crystal	space group	system	functional	result	measured
Cu$_{2}$GaO$_{4}$Sc	P312	biaxially strained by +1.5% in the (0001) plane	DFT (PBEsol)	unit-cell edge length a 5.437 Å; unit-cell edge length c 11.30 Å; D$_{calc}$ 5.266 g/cm3; average distance from each atom to its closest neighbor 1.887 Å; minimum first-shell distance around O 1.824 Å; d$_{max}$ from O to its first coordination shell 2.135 Å	-
cuprite Cu$_{2}$O	-	-	r2SCAN meta-GGA	bulk modulus K 127 GPa	bulk modulus = 111.96 GPa (Cu2O type, adiabatic, Hill average from single-crystal elastic constants, ultrasonic pulse)